First-principles data

Formula & Symmetry & System & Theory & Remark & Result \\
\hline
Sn2InTe4 & #122 & (110) surface plane, 7.4 Å thick & MS-PBEl & doubtful: it includes the strain energy of another functional's geometry & γ_surf 0.19 J m-2 \\
ordered RuGe0.5Si0.5 & #225 & (110) surface plane, 6.3 Å thick & TM & doubtful: it includes the strain energy of another functional's geometry & γ_surf 1.97 J m-2 \\
SnIr2Sc3 & #123 & - & PET-OMat-S (machine-learned potential) & - & single-crystal elastic constant C44 34.14 GPa; Poisson's ratio ν_H in the Hill approximation 0.314; v_L (polycrystal) 4.153 km s⁻¹; transverse sound velocity v_t of the polycrystalline aggregate 2.165 km s⁻¹; elastic-constant Debye temperature T_D 269.5 K \\
Cr2Ag2SiS6 & #12 & (010) surface plane, 15.4 Å thick & r2SCAN+rVV10 & not the ground state & electron affinity 4.56 eV \\
AlInTe3 & #9 & - & PET-OMAD-S (machine-learned potential) & - & lowest ω_opt(Γ) (< 0 if imaginary) 35.63 cm⁻¹ \\
K2Li2TiSe4 & C222 & - & HSE06 & - & formation energy -1.41 eV/atom \\
SnRh2Cr & #123 & ruthenium atom occupying a rhodium lattice site, 1 in every 16 substituted & GGA-PBEsol & - & near-Fermi-level density of states (DOS, window half-width ≈ 0.4 eV) 0.767 states/eV per atom; spin polarization near the Fermi level 56.21 %; M_tot per cell 27.55 μB; largest local spin magnetic moment μ_spin 3.149 μB \\
MgCaSrP2 & #36 & - & GGA-PBEsol & - & conduction-band effective mass 0.33 m_e \\
Mg2Sc2Au2AgZn & P-4m2 & neutral Sc-on-Ag antisite, 32-atom cell & r²SCAN & - & near-Fermi-level density of states (DOS, window half-width ≈ 0.4 eV) 0.531 states/eV per atom \\
Li2B2S5 & #63 & germanium atom occupying a boron lattice site, 1 in every 8 substituted & PET-OMat-S (machine-learned potential) & - & substitution energy 1.43 eV \\
In3BiS6 & #11 & (010) surface plane, 5.8 Å thick & HSE06 & doubtful: it includes the strain energy of another functional's geometry & γ_surf 0.59 J m-2 \\
BaIrPdIn2 & Cmme & Zn substituting for In (5-fold site), 1 in 12 & r²SCAN & - & substitution energy 0.17 eV \\
In8Bi4Se3S & C222 & - & HSE06 & - & formation energy -0.23 eV/atom \\
B2 iron monosilicide & - & (110) surface plane, 5.8 Å thick & HSE06 & - & workfunction 4.80 eV \\
AlAg6 & #139 & - & EAM (force field) & - & single-crystal elastic constant C44 44.14 GPa; Poisson's ratio ν_H in the Hill approximation 0.363; v_L (polycrystal) 3.857 km s⁻¹; transverse sound velocity v_t of the polycrystalline aggregate 1.790 km s⁻¹; elastic-constant Debye temperature T_D 233.6 K \\
Al4Cu2Co & #12 & - & r2SCAN+rVV10 & - & near-Fermi-level density of states (DOS, window half-width ≈ 0.2 eV) 0.456 states/eV per atom \\